Simulation summary

compound & case & method & remark & principal ²⁷Al hyperfine value (smallest in size) [MHz] & principal ²⁷Al hyperfine value (middle in size) [MHz] & principal ²⁷Al hyperfine value (largest in size) [MHz] \\
\hline
AlN & nearest-neighbor B$_{Al}$–O$_{N}$ pair, charge 0, spin 1/2, about Cs symmetry, nucleus: Al with 4 N at 1.88 to 1.94 Å, 3.25 Å from the atom with the most spin & HSE06 & the isotropic part lacks core polarization & 71.4 & 71.5 & 81.3 \\
α-Al$_2$O$_3$ & nearest-neighbor La$_{Al}$–V$_{O}$ pair, charge +1, spin 1/2, about C1 symmetry, nucleus: Al with 5 O at 1.81 to 1.96 Å, with the most spin & HSE06 & the isotropic part lacks core polarization & 221 & 221 & 276 \\